compound & symmetry & method & remark & heat of formation [eV per atom] & measured \\
\hline
Co3CuAl2 & No. 99 & PET-OMat-S (machine-learned potential) & - & -0.24 & - \\
Ge2SbTe4 & No. 12 & GGA-PBEsol & - & -0.04 & - \\
bismuthinite (Bi2S3) & Pnma & PET-OMAD-S+D3(BJ) (machine-learned potential) & - & -0.55 & formation enthalpy = -0.2966 eV/atom (orthorhombic, 298 K) \\
BaSr3Sn2O8 & No. 38 & SevenNet-0 (machine-learned potential) & - & -2.40 & - \\
SrMo4W2S8 & P-1 & MACE-MPA-0 (machine-learned potential) & - & -0.84 & - \\
Ta4C2Se3S & No. 6 & LDA & doubtful: it includes the strain energy of another functional's geometry & -0.90 & - \\
W3PN2 & No. 190 & GGA-PBEsol & - & -0.09 & - \\
Ge3Sn5 & No. 121 & rSCAN & doubtful: it includes the strain energy of another functional's geometry & 0.03 & - \\